First-principles data

compound  space group  method  E<sub>form</sub> [eV per atom]
Sn<sub>3</sub>Hg<sub>3</sub>Se<sub>5</sub>Te  P4mm, no. 99  PBEsol  -0.27
HoAs<sub>2</sub>O<sub>4</sub>I  P4/mmm, no. 123  PBEsol  -1.76